compound; space group; case; theory; computed lowest direct bandgap [eV]
ordered In0.6Ga0.4P; Imm2; -; hybrid DFT (HSE06); 1.737
Ca2PbBr6; C2/m; +2.4% biaxial strain in the (001) plane, other dimensions held; r2SCAN+D3(BJ); 3.870